Simulation summary

[r2SCAN] BaSrO₂ (space group Pmma) (remark: doubtful: two programs disagree under PBEsol): BaO–SrO mixing energy (P63/mmc endmembers as reference) = 41.89 meV atom⁻¹